1. (110) Na2PS3 surface [#12], slab thickness = 5.6 Å: LDA (remark: doubtful: it includes the strain energy of another functional's geometry) surface energy σ 0.28 J m-2
2. (111) face-centered cubic iridium surface, slab thickness = 8.9 Å: LDA (remark: doubtful: it includes the strain energy of another functional's geometry) surface energy σ 2.78 J m-2